Calculated properties

crystal & space group & method & formation energy [eV/atom] \\
\hline
Fe2In3Ga3S12 & P6_3, no. 173 & DFT-r2SCAN & -0.66 \\
manganese orthogermanate & Fd-3m, no. 227 & DFT-PBE & -1.45 \\